DFT results

compound & symmetry & case & theory & result & experiment \\
\hline
LaScTa2O8 & Cm, monoclinic & +0.75% biaxial strain in the (001) plane & PBEsol & a-axis length 15.06 Å; b-axis length 3.918 Å; unit-cell parameter c 5.472 Å; volumetric mass density 6.948 g cm⁻³; mean nearest-neighbor separation 1.981 Å; shortest Ta nearest-neighbour distance 1.830 Å & - \\
Mn4NiSb2 & I4/mcm, tetragonal & - & PBE & a-axis length 10.02 Å; unit-cell parameter c 4.678 Å & - \\
NaNdZr2O6 & Fm-3m, cubic & - & PBE & a-axis length 8.275 Å; volumetric mass density 5.224 g cm⁻³; mean nearest-neighbor separation 2.240 Å; shortest Nd nearest-neighbour distance 2.926 Å; maximum first-shell Nd–neighbour separation r_max 2.926 Å & - \\
Pb2SeTe & R-3m, rhombohedral & - & PBEsol & a-axis length 4.435 Å; unit-cell parameter c 21.71 Å; volumetric mass density 8.363 g cm⁻³; mean nearest-neighbor separation 3.102 Å; shortest Pb nearest-neighbour distance 3.068 Å; maximum first-shell Pb–neighbour separation r_max 3.206 Å & - \\
WMoSe3Te & - & sheet, +0.75% uniaxial strain in its plane, at right angles to a shortest lattice vector & PBE & a-axis length 3.368 Å; b-axis length 5.882 Å; mean nearest-neighbor separation 2.577 Å; vertical distance between the top and bottom atoms 3.549 Å; shortest Te nearest-neighbour distance 2.716 Å; maximum first-shell Te–neighbour separation r_max 2.732 Å & - \\
beta-SrSi2 & I41/amd, tetragonal & -0.75% biaxial strain in the (001) plane & PBEsol & a-axis length 4.365 Å; unit-cell parameter c 13.79 Å; volumetric mass density 3.633 g cm⁻³; mean nearest-neighbor separation 2.602 Å; shortest Si nearest-neighbour distance 2.323 Å; maximum first-shell Si–neighbour separation r_max 2.456 Å & SrSi2 (α-ThSi2 type, I41/amd): a = 4.438, c = 13.83 Å (high-pressure high-temperature synthesised form, X-ray diffraction), density = 3.51 g/cm³ (high-pressure high-temperature synthesised form, X-ray diffraction) \\
Cs4NaLiSb2Cl12 & I4/mmm, tetragonal & - & PBEsol & a-axis length 10.63 Å; unit-cell parameter c 10.58 Å; volumetric mass density 3.418 g cm⁻³; mean nearest-neighbor separation 2.819 Å; shortest Cs nearest-neighbour distance 3.750 Å; maximum first-shell Cs–neighbour separation r_max 3.764 Å & - \\
Cd5SeTe4 & I4/mmm, tetragonal & -1% uniaxial strain along [110] & PBEsol & a-axis length 4.175 Å; unit-cell parameter c 29.88 Å; volumetric mass density 7.344 g cm⁻³; mean nearest-neighbor separation 2.895 Å; shortest Cd nearest-neighbour distance 2.803 Å; maximum first-shell Cd–neighbour separation r_max 3.111 Å & - \\
WMoCo3Ru3 & P-6m2, hexagonal & at 10 GPa & PBE & a-axis length 5.286 Å; unit-cell parameter c 4.174 Å; volumetric mass density 12.49 g cm⁻³; mean nearest-neighbor separation 2.572 Å; shortest Mo nearest-neighbour distance 2.575 Å; maximum first-shell Mo–neighbour separation r_max 2.644 Å & - \\
Hf2Zr2N3 & R3m, rhombohedral & +0.8% biaxial strain in the (0001) plane & PBE & a-axis length 3.246 Å; unit-cell parameter c 31.79 Å; volumetric mass density 9.984 g cm⁻³; mean nearest-neighbor separation 2.271 Å; shortest Hf nearest-neighbour distance 2.246 Å; maximum first-shell Hf–neighbour separation r_max 2.304 Å & - \\
Mg2SSe & P-4m2, tetragonal & +1% uniaxial strain along [110] & PBEsol & a-axis length 4.110 Å; unit-cell parameter c 5.757 Å; volumetric mass density 2.726 g cm⁻³; mean nearest-neighbor separation 2.488 Å; shortest S nearest-neighbour distance 2.466 Å; maximum first-shell S–neighbour separation r_max 2.466 Å & - \\
27R-SiC & R3m & +1.2% uniaxial strain along [1-100] & PBEsol & a-axis length 3.104 Å; unit-cell parameter c 67.92 Å; volumetric mass density 3.196 g cm⁻³; mean nearest-neighbor separation 1.888 Å; shortest Si nearest-neighbour distance 1.887 Å; maximum first-shell Si–neighbour separation r_max 1.898 Å & unstrained SiC (27R, R3m): a = 3.073, c = 67.86 Å, density = 3.21 g/cm³ \\
TiW & Cmmm, orthorhombic & +3.6% uniaxial strain along [001] & PBE & a-axis length 3.132 Å; b-axis length 4.508 Å; unit-cell parameter c 4.649 Å; volumetric mass density 11.72 g cm⁻³; mean nearest-neighbor separation 2.745 Å; shortest Ti nearest-neighbour distance 2.745 Å & - \\
HfZrTi2S8 & Cmm2, orthorhombic & +1% biaxial strain in the (001) plane & PBE & a-axis length 8.580 Å; b-axis length 8.590 Å; unit-cell parameter c 7.090 Å; volumetric mass density 3.953 g cm⁻³; mean nearest-neighbor separation 2.397 Å; shortest S nearest-neighbour distance 2.325 Å & - \\
Ag2MnSn2F14 & C2/m, monoclinic & - & PBE+U & a-axis length 9.184 Å; b-axis length 6.743 Å; unit-cell parameter c 9.309 Å; cell angle beta (conventional cell) 90.70 deg & - \\
TiNbCo4 & Pmma & +0.8% biaxial strain in the (010) plane & PBEsol & a-axis length 4.705 Å; b-axis length 4.640 Å; unit-cell parameter c 6.655 Å; volumetric mass density 8.605 g cm⁻³; mean nearest-neighbor separation 2.460 Å; shortest Nb nearest-neighbour distance 2.737 Å & - \\